First-principles data

r2SCAN+rVV10 run on TiBi2Tl3Te6 (C2/m, no. 12) finished: average Bader charge of Tl = 0.46 e, average Bader charge of Bi = 0.81 e, average Bader charge of Ti = 1.45 e, average Bader charge of Te = -0.74 e
r2SCAN run on Al3RhZr2 (P63/mmc, no. 194) finished: Fermi-level DOS projected onto Zr 4d orbitals (per eV per Zr atom) = 1.03, Fermi-level DOS projected onto Rh 4d orbitals (per eV per Rh atom) = 0.64, Fermi-level DOS projected onto Al 3p orbitals (per eV per Al atom) = 0.19
HSE06 run on BiCaBaI (R-3m, no. 166) finished: calculated min. direct gap = 2.43 eV, bandgap calculated with spin–orbit coupling (SOC) = 1.83 eV, calculated direct band gap with SOC = 1.99 eV
r2SCAN run on V2CuTe4 (Pm, no. 6) finished: magnetic polarization J = 0.24 T, P(E_F) = 41 %
r2SCAN+rVV10 shifted to the HSE06 gap run on CsKPtP2 (Cmcm) finished: refractive index at 589 nm for light polarized along a = 2.84, n (E ∥ b, λ = 589 nm) = 3.42, RI at 589 nm (along c) = 4.66
r2SCAN run on ZnBi2O4 (P42/mbc, no. 135) finished: principal EFG component V_zz at the Bi site = -63.8 ×10²¹ V/m², electric field gradient asymmetry η at the bismuth nucleus = 0.02, absolute value of the nuclear quadrupole coupling constant of bismuth = 651 MHz, highest ν_NQR(Bi) = 109 MHz, principal EFG component V_zz at the Zn site = -1.55 ×10²¹ V/m², electric field gradient asymmetry η at the zinc nucleus = 0.71
r2SCAN run on CdAg2LiCl6 (R3, no. 146) finished: d_NN(Li–Cl) = 2.52 Å, d_NN(Cd–Cl) = 2.60 Å, d_NN(Ag–Cl) = 2.62 Å
r2SCAN run on Mg2BaSi2 (I4/mmm, no. 139) finished: ε_2 at 3 eV excluding the intraband (Drude) term = 20, ε_2 at 5 eV excluding the intraband (Drude) term = 6.8